Simulation summary

formula	method	remark	formation energy relative to CH$_{4}$(g), H$_{2}$O(g) and H$_{2}$(g) [eV]
Ru(0001) with adsorbed CH$_{3}$CO	rev-vdW-DF2	this method missed its lab check	1.38